Ir(CH3C(O)CC(CH3)O)(C2H4)2 on Ir(211) was studied in rev-vdW-DF2, where its internal C-H bond length of the adsorbate equals 1.19 Å, its internal Ir-O bond length of the adsorbate equals 2.13 Å and its longest C–O bond in the adsorbed species equals 1.28 Å.
Within rev-vdW-DF2, Al(CH3CH(CH2)CH3)3 adsorbed on Al/Rh-terminated RhAl(110) (remark: some starts fell apart, so it may be short-lived) is found to have an internal C-H bond length of the adsorbate of 1.15 Å.
Co(CH3C(O)CHC(CH2)O)* on Al/Co-terminated CoAl(110) was studied in rev-vdW-DF2, where its internal C-H bond length of the adsorbate equals 1.17 Å, its maximum C–C bond distance in the adsorbate equals 1.50 Å, its longest C–O bond in the adsorbed species equals 1.32 Å and its internal Co-O bond length of the adsorbate equals 1.83 Å.
Within rev-vdW-DF2, CH4 adsorbed on CsCl-type RuSi(110) with Ru/Si termination is found to have an internal C-H bond length of the adsorbate of 1.10 Å.
Within rev-vdW-DF2, C2H6* on Si-terminated CoSi2(111) is found to have an internal C-H bond length of the adsorbate of 1.10 Å and a C-C bond length of the adsorbed species of 1.53 Å.
Within rev-vdW-DF2, Ru(tmm)(CO)2 adsorbed on Ru(10-11) (tmm: trimethylenemethane) is found to have an internal C-H bond length of the adsorbate of 1.15 Å and a longest C–O bond in the adsorbed species of 1.31 Å.
Within rev-vdW-DF2, CH4 on CH3-precovered Mo(110) (7.1 CH3/nm²) (1.12 nm² cell) is found to have an internal C-H bond length of the adsorbate of 1.10 Å.
Within rev-vdW-DF2, C2H6/t-MoSi2(112) (Si-terminated) is found to have an internal C-H bond length of the adsorbate of 1.10 Å and a C-C bond length of the adsorbed species of 1.53 Å.
Al(CH3)BrCl adsorbed on Al-terminated Al3Ti(110) was studied in rev-vdW-DF2, where its internal C-H bond length of the adsorbate equals 1.10 Å and its internal Al-Cl bond length of the adsorbate equals 2.43 Å.
Within rev-vdW-DF2, the adsorbed Ta(CH3)3Cl species on the N-terminated (10-11) facet of ε-phase TaN (remark: some starts fell apart, so it may be short-lived) is found to have an internal C-H bond length of the adsorbate of 1.15 Å and an internal Ta-Cl bond length of the adsorbate of 2.52 Å.
SiH3CH3/t-WSi2(112) (Si-terminated) was studied in rev-vdW-DF2, where its internal C-H bond length of the adsorbate equals 1.10 Å, its internal C-Si bond length of the adsorbate equals 1.88 Å and its longest Si–H bond in the adsorbed species equals 1.50 Å.
SiCl3CH3 on Si-terminated MnP-type RhSi(011), axes b < a < c was studied in rev-vdW-DF2, where its internal C-H bond length of the adsorbate equals 1.10 Å, its internal C-Si bond length of the adsorbate equals 1.84 Å and its longest Si–Cl bond in the adsorbed species equals 2.07 Å.
MoHCp2 adsorbed on Mo/N-terminated β-Mo2N(001) was studied in rev-vdW-DF2, where its internal C-H bond length of the adsorbate equals 1.14 Å.
Within rev-vdW-DF2, SiF3CH3 adsorbed on Si-terminated TaSi2(10-12) is found to have an internal C-H bond length of the adsorbate of 1.10 Å, an internal C-Si bond length of the adsorbate of 1.83 Å and a longest Si–F bond in the adsorbed species of 1.60 Å.
CH4 on CH3-covered, Al-terminated RuAl(100) (CH3 coverage 7.4 nm⁻²) (1.07 nm² cell) was studied in rev-vdW-DF2, where its internal C-H bond length of the adsorbate equals 1.10 Å.
Within rev-vdW-DF2, CH3F adsorbed on Si-terminated NiSi2(111) is found to have an internal C-H bond length of the adsorbate of 1.10 Å and an internal C-F bond length of the adsorbate of 1.40 Å.